{"compound": "β-Si3N4(10-10) with 4.5 NH2 and 4.5 NH per nm²", "system": "band of the rock of CH3 bonded to N (the highest in wavenumber of 3 such; 3 modes per cell) at the reacting site after the step N-H* + Hf(NMe2)4 → N-Hf(NMe2)3* + HNMe2, 1.3 nm² cell", "method": "rev-vdW-DF2", "remark": "not checked against measurements; the product may have lower forms", "IR intensity per cell with the field normal to the surface [km/mol]": 23}
{"compound": "amorphous SiO2 with 4.1 OH/nm²", "system": "band of the antisymmetric Si-C stretch of CH3 bonded to Si (mixed with the skeletal bend at Si bonded to two C, Cl and O; one mode per cell) at the reacting site after the step O-H* + SiMe3Cl → O-SiMe2Cl* + CH4, 1.5 nm² supercell", "method": "GGA-PBEsol", "remark": "not checked against measurements; one small patch, and a learned potential made the glass; the product may have lower forms", "IR intensity per cell with the field normal to the surface [km/mol]": 0.1}
{"compound": "amorphous HfO2 with 6.7 OH/nm²", "system": "band of the O-H stretch of weakly hydrogen-bonded OH bonded to two Hf (one mode per cell) at the reacting site after the step O-H* + SiMe3(NMe2) → O-SiMe3* + HNMe2, 1.2 nm² supercell", "method": "GGA-PBEsol", "remark": "not checked against measurements; one small patch, and a learned potential made the glass; the product may have lower forms", "IR intensity per cell with the field normal to the surface [km/mol]": 170}
{"compound": "amorphous InGaZnO4 with 6.9 OH/nm²", "system": "band of the Ga-O stretch of OH bonded to Ga (the lower in wavenumber of 2 such; one mode per cell) at the reacting site before the step O-H* + O-ZnEt* → (O)2Zn* + C2H6 (earlier: ZnEt2 binds at O-H and loses Et as C2H6), 1.2 nm² supercell", "method": "GGA-PBEsol", "remark": "not checked against measurements; one small patch, and a learned potential made the glass", "IR intensity per cell with the field normal to the surface [km/mol]": 19}
{"compound": "clean Ru(0001)", "system": "band of the C-H stretch of CH2 bonded to C and two Ru (the lower in wavenumber of 2 such; 2 modes per cell) at the reacting site after the step Et* → CH2=CH2* + H* (earlier: Et is adsorbed alone), 1.0 nm² supercell", "method": "GGA-PBEsol", "remark": "not checked against measurements; the product may have lower forms", "IR intensity per cell with the field normal to the surface [km/mol]": 0.3}
{"compound": "otherwise H-terminated Si(110)", "system": "band of the Si-H stretch of SiH bonded to Ge and two Si (2 modes per cell) at the reacting site after the step Si2H6(g) → Si2H5* + H* (at two bonded surface atoms (bare Si and bare Ge)), 1.3 nm² supercell", "method": "GGA-PBEsol", "remark": "not checked against measurements; the product may have lower forms", "IR intensity per cell with the field normal to the surface [km/mol]": 7.3}
{"compound": "bare Rh(111)", "system": "band of the bend of SiH bonded to three Rh (2 modes per cell) at the reacting site after the step SiH2Cl* → SiH2* + Cl* (earlier: SiH2Cl2 dissociates at its bond to Cl), 1.0 nm² cell", "method": "rev-vdW-DF2", "remark": "not checked against measurements; the product may have lower forms", "IR intensity per cell with the field normal to the surface [km/mol]": 0.4}
{"compound": "Ge(100)-(2×1) with coadsorbed OH and H (one pair per dimer, all OH along one edge of the dimer row)", "system": "band of the O-H stretch of weakly hydrogen-bonded OH bonded to Ge (2 modes per cell) at the reacting site after the step O-H* + SiMe3(NMe2) → O-SiMe3* + HNMe2, 1.3 nm² supercell", "method": "r2SCAN+rVV10", "remark": "not checked against measurements; the product may have lower forms", "IR intensity per cell with the field normal to the surface [km/mol]": 20}
{"compound": "clean Ir(111)", "system": "band of the skeletal bend at C bonded to three C and Pt (mixed with the rock of CH2 bonded to C and Ir; the 3rd highest in wavenumber of 3 such; one mode per cell) at the reacting site after the step Pt(MeCp)Me3 → C9H15Pt* + H* (Pt(MeCp)Me3 dissociates at a C-H bond of the ring's methyl), 1.0 nm² supercell", "method": "r2SCAN+rVV10", "remark": "not checked against measurements; the product may have lower forms", "IR intensity per cell with the field normal to the surface [km/mol]": 0.0}
{"compound": "clean Mo(110)", "system": "band of the skeletal bend at CH bonded to two C and Ru (the lower in wavenumber of 2 such; 2 modes per cell) at the reacting site after the step RuCp2 → Ru(C5H5)* + C5H5*, 1.1 nm² supercell", "method": "r2SCAN+rVV10", "remark": "not checked against measurements; the product may have lower forms", "IR intensity per cell with the field normal to the surface [km/mol]": 0.0}
{"compound": "hydroxylated α-Al2O3(0001) surface with 15.3 bridging OH groups per nm²", "system": "band of the O-H stretch of weakly hydrogen-bonded OH bonded to two Al (one mode per cell) at the reacting site after the step O-MoCl4* + H2O → O-MoCl3(OH)* + HCl (earlier: MoCl5 binds at O-H and loses Cl as HCl), 1.4 nm² supercell", "method": "GGA-PBEsol", "remark": "not checked against measurements; the product may have lower forms", "IR intensity per cell with the field normal to the surface [km/mol]": 64}